Calculated properties

## gaseous SeI2, name: selenium diiodide
G0W0@ωB97X-D3(BJ)//ωB97X-D3(BJ) results
remark: not checked against measurements
electron binding energy of occupied level 8, numbered downward from the highest with degenerate levels taken together: 21.7 eV
electron binding energy of occupied level 9, numbered downward from the highest with degenerate levels taken together: 23.9 eV

## gaseous AlH2(nBu), name: butyldihydridoaluminium
G0W0@ωB97X-D3(BJ)//ωB97X-D3(BJ) results
remark: not checked against measurements
electron binding energy of occupied level 8, numbered downward from the highest with degenerate levels taken together: 16.2 eV
electron binding energy of occupied level 9, numbered downward from the highest with degenerate levels taken together: 19.1 eV
electron binding energy of occupied level 10, numbered downward from the highest with degenerate levels taken together: 21.2 eV
electron binding energy of occupied level 11, numbered downward from the highest with degenerate levels taken together: 23.3 eV
electron binding energy of occupied level 12, numbered downward from the highest with degenerate levels taken together: 25.5 eV

## gaseous InMe2(NHtBu), name: (tert-butylamido)dimethylindium
G0W0@ωB97X-D3(BJ)//ωB97X-D3(BJ) results
remark: not checked against measurements
electron binding energy of occupied level 8, numbered downward from the highest with degenerate levels taken together: 14.1 eV
electron binding energy of occupied level 9, numbered downward from the highest with degenerate levels taken together: 15.1 eV
electron binding energy of occupied level 10, numbered downward from the highest with degenerate levels taken together: 15.7 eV
electron binding energy of occupied level 11, numbered downward from the highest with degenerate levels taken together: 17.9 eV
electron binding energy of occupied level 12, numbered downward from the highest with degenerate levels taken together: 21.4 eV
electron binding energy of occupied level 13, numbered downward from the highest with degenerate levels taken together: 22.1 eV